Calculations on MgFeInS4 (space group Imma) with r²SCAN yield a crystallographic density D<sub>x</sub> of 3.75 g cm⁻³, an E<sub>compound</sub> − E<sub>competing</sub> phases of 58 meV per atom and an E<sub>coh</sub> per atom of 3.84 eV/atom.

Calculations on Cs3NiO2(O2)2 (space group Imma) with r2SCAN+U yield a max. atomic moment of 0.79 Bohr magnetons, a net magnetization of 0.15 T and a min(E<sub>non</sub>-FM) − E<sub>FM</sub> of 5 meV per magnetic atom.

With PBEsol+U+V, we obtain for tetragonal spinel FeCr<sub>2</sub>O<sub>4</sub> (element: Fe) an average U value from linear response theory of 7.35 eV, a mean extended Hubbard parameter V for metal–ligand pairs (linear response) of 1.15 eV and a PBEsol+U+V d-orbital weight at the VBM of 50 %.

Calculations on TlGa<sub>4</sub>AsP<sub>4</sub> (space group P1, #1) with r2SCAN+rVV10 yield an average volume per atom of 21.7 A^3/atom.